Calculated properties

compound  symmetry  theory  ΔEf [eV atom⁻¹]  observed
Ba2SrLaZr2Ti2N8  P4mm  r²SCAN+rVV10  -1.59  -
K2PdP2  Cmcm  r²SCAN+rVV10  -0.62  -
ReIrGeSi2  Pbcn  r²SCAN  -0.41  -
Ti2CH2  P3m1  optB86b-vdW  -0.67  -
C11b NbSi2  -  r²SCAN  -0.42  NbSi2 (P6222): formation enthalpy = -32.1 kcal/mol, or -0.464 eV/atom (298 K)
Fe6Co2Sn  R-3  r²SCAN  -0.01  -
BeZnSn2As4  I-4  r²SCAN  -0.25  -
NaBi3  Pmmm  r²SCAN  -0.14  -